Q: What does GGA-PBEsol give for K6Fe2O5 [Cm] (+1.6% uniaxial strain along [001], other dimensions held)?
A: The calculated minimum direct energy gap is 1.336 eV.